Within harmonic transition-state theory on r2SCAN+rVV10//rev-vdW-DF2, the reaction Ir(EtCp)(cod)* → Ir(cyclo[CCH2CH2CHCHCH2CH2CH])(EtCp)* + H* on Ir(111) precovered with 0.6 (EtCp) per nm² (1.61 nm² cell, cod: 1,5-cyclooctadiene) (remark: the same calculation in rev-vdW-DF2 missed its lab check on clean surfaces' barriers; may be too fast, as any rise to the separated fragments isn't counted) is found to have a log10 of the forward rate constant in s⁻¹ (200 °C) of 9.0, a log10 of the forward rate constant in s⁻¹ (300 °C) of 9.7 and a log10 of the forward rate constant in s⁻¹ (400 °C) of 10.1.
the bond scission of adsorbed CH3CHCHC that gives CH3CCHC* and H* on rhodium (111) was studied in harmonic transition-state theory on RPBE//rev-vdW-DF2, where its log10 of the forward rate constant in s⁻¹ (200 °C) equals 7.2, its log10 of the forward rate constant in s⁻¹ (300 °C) equals 8.3, its log10 of the forward rate constant in s⁻¹ (400 °C) equals 9.1 and its log10 of the backward rate constant in s⁻¹ (300 °C, per site at unit coverages) equals 8.1.
CCHCHCC* → CCHCHC* + C* on Ru(0001) was studied in harmonic transition-state theory on RPBE//rev-vdW-DF2, where its log10 of the forward rate constant in s⁻¹ (200 °C) equals 1.2, its log10 of the forward rate constant in s⁻¹ (300 °C) equals 3.3, its log10 of the forward rate constant in s⁻¹ (400 °C) equals 4.7 and its log10 of the backward rate constant in s⁻¹ (300 °C, per site at unit coverages) equals -1.7.
Within harmonic transition-state theory on optB88-vdW//rev-vdW-DF2, the bond scission of adsorbed SiH3OH that gives SiH2OH* and H* on molybdenum (321) (remark: the same calculation in rev-vdW-DF2 missed its lab check on barriers; it probably has a faster way to split) is found to have a log10 of the forward rate constant in s⁻¹ (200 °C) of 12.8, a log10 of the forward rate constant in s⁻¹ (300 °C) of 13.0, a log10 of the forward rate constant in s⁻¹ (400 °C) of 13.1, a log10 of the backward rate constant in s⁻¹ (300 °C, per site at unit coverages) of 3.6 and a log10 of the reaction probability per collision from the gas (300 °C) of 0.0.
Within harmonic transition-state theory on r2SCAN+rVV10//rev-vdW-DF2, Zn–C2H5 bond cleavage in adsorbed Zn(C2H5) to give adsorbed fragments on Co(0001) (remark: the same calculation in rev-vdW-DF2 missed its lab check on barriers) is found to have a log10 of the forward rate constant in s⁻¹ (200 °C) of 3.5, a log10 of the forward rate constant in s⁻¹ (300 °C) of 5.0, a log10 of the forward rate constant in s⁻¹ (400 °C) of 6.0 and a log10 of the backward rate constant in s⁻¹ (300 °C, per site at unit coverages) of 4.6.
Within harmonic transition-state theory on optB88-vdW//rev-vdW-DF2, the reaction Ti(N(CH3)2)(Cp)* → Ti(N(CH3)2)* + (Cp)* on Al-terminated γ-TiAl(110) (remark: the same calculation in rev-vdW-DF2 missed its lab check on barriers) is found to have a log10 of the forward rate constant in s⁻¹ (200 °C) of -7.1, a log10 of the forward rate constant in s⁻¹ (300 °C) of -3.5, a log10 of the forward rate constant in s⁻¹ (400 °C) of -0.9 and a log10 of the backward rate constant in s⁻¹ (300 °C, per site at unit coverages) of 9.2.
Within harmonic transition-state theory on r2SCAN+rVV10//rev-vdW-DF2, the reaction TaNI2* → TaI2* + N* on N-terminated ε-TaN(10-11) (remark: the same calculation in rev-vdW-DF2 missed its lab check on barriers) is found to have a log10 of the forward rate constant in s⁻¹ (200 °C) of -4.6, a log10 of the forward rate constant in s⁻¹ (300 °C) of -1.5, a log10 of the forward rate constant in s⁻¹ (400 °C) of 0.6 and a log10 of the backward rate constant in s⁻¹ (300 °C, per site at unit coverages) of 8.4.
Within harmonic transition-state theory on RPBE//rev-vdW-DF2, the reaction SiF* → F* + Si* on Si-terminated hexagonal MoSi2(10-11) is found to have a log10 of the forward rate constant in s⁻¹ (200 °C) of 1.0, a log10 of the forward rate constant in s⁻¹ (300 °C) of 3.0, a log10 of the forward rate constant in s⁻¹ (400 °C) of 4.5 and a log10 of the backward rate constant in s⁻¹ (300 °C, per site at unit coverages) of 4.1.